First-principles data

LDA run on Nb₂AlC MAX phase in P6₃/mmc, No. 194 finished: density of states N(E) averaged over approximately E_F ± 0.4 eV = 0.380 states/eV per atom